Calculated properties

Within transition-state theory on r2SCAN+rVV10 (no better than guessing on published processes), the initial uptake of HfCl4 after the inhibitor trimethoxy(propyl)silane (100 Pa; a full layer wherever it stays) on bare Cu(111) versus amorphous HfO2 with 6.7 OH per nm² (precursor at 10 Pa) (remark: this method missed its lab check on sticking probabilities; first steps on ideal surfaces, not a film's selectivity; one patch of a glass that a learned potential made; the limits are for a further step that takes 1 s or no time; this approach missed its lab check on selectivity) is found to have a lower estimate of log10 of the relative uptake rate, Cu(111) vs. HfO2, at T = 150 °C of -2.7 and an upper limit of log10(R_Cu(111)/R_HfO2) for uptake at 150 °C of 2.6.